Computed values

r2SCAN gives STi<sub>2</sub> [Pnnm] a bulk modulus of 157 GPa. r2SCAN+U gives FeRuO4 [P2/c] a highest magnetic moment on any atom of 3.87 μB and a volume magnetization μ<sub>0M</sub> of 0.38 T. r2SCAN+U predicts that AlCo<sub>2</sub>LaO<sub>5</sub> [P3] has a calculated min. direct gap of 1.91 eV. r2SCAN gives Co3Ni4Cu [P4/mmm] a volume of 10.7 Å³ per atom. r2SCAN gives PdInF5 [P21/c] a calculated bandgap of 2.26 eV. r2SCAN gives SrCo2NbN3 [Cmc21] a highest magnetic moment on any atom of 1.63 μB, a volume magnetization μ<sub>0M</sub> of 0.00 T and a ferromagnetic stabilization energy relative to the lowest competing magnetic order of -20 meV per magnetic atom. r2SCAN gives In2NbO5 [C2/c] a density ρ of 6.31 g cm⁻³, an energy above the lowest-energy combination of other phases of 26 meV per atom and a cohesive energy per atom of 5.42 eV atom⁻¹. r2SCAN+U gives AgB<sub>2</sub>Fe<sub>2</sub>Ni<sub>3</sub>O<sub>10</sub> [Pbam] a highest magnetic moment on any atom of 3.99 μB, a volume magnetization μ<sub>0M</sub> of 0.33 T and a ferromagnetic stabilization energy relative to the lowest competing magnetic order of -45 meV per magnetic atom. r2SCAN gives ScTi2Mn [C2/m] a density ρ of 4.66 g cm⁻³, an energy above the lowest-energy combination of other phases of 54 meV per atom, a cohesive energy per atom of 4.16 eV atom⁻¹ and a density of states at the Fermi level of 0.81 per eV per atom. r2SCAN gives Co<sub>2</sub>IrMn [Pmmm] a highest magnetic moment on any atom of 3.45 μB, a volume magnetization μ<sub>0M</sub> of 1.18 T, a magnitude of the spin polarisation P at the Fermi energy of 31 % and a ferromagnetic stabilization energy relative to the lowest competing magnetic order of -82 meV per magnetic atom. r2SCANh predicts that O<sub>6</sub>PtY<sub>2</sub>Zr [C2/m] has a calculated bandgap of 2.52 eV. r2SCAN predicts that Mg<sub>2</sub>O<sub>5</sub>Ta<sub>2</sub> [P-1] has a calculated bandgap of 0.47 eV. r2SCAN predicts that Hf<sub>2</sub>HgO<sub>6</sub>Sr [Cmcm] has a shear modulus of 95 GPa and an elastic modulus of 243 GPa. PBEsol+DMFT at 600 K with a fixed double counting, paramagnetic gives Al<sub>4</sub>Mn<sub>4</sub>Si<sub>6</sub>Ta [I4/mmm] (double counting: fixed, bands: pbesol, kelvin: 600) a paramagnetic DMFT band gap of 0.0 eV, a DMFT mass enhancement 1/Z of 1.18, a Sommerfeld parameter γ per f.u. in dynamical mean-field theory (DMFT) of 5.5 mJ/(mol K²), a largest persistent on-site moment along one axis in the paramagnetic DMFT solution of 0.16 μB and a maximum DMFT instantaneous local moment √⟨m_z²⟩ of 1.78 μB. r2SCAN predicts that RhS<sub>4</sub>ScSr [P2<sub>1</sub>/m] (spin polarization neglected) has a density ρ of 4.31 g cm⁻³ and a cohesive energy per atom of 4.98 eV atom⁻¹. r2SCAN+rVV10 gives SeTe<sub>2</sub>V<sub>3</sub> [Cmcm] a calculated bandgap of 0.46 eV.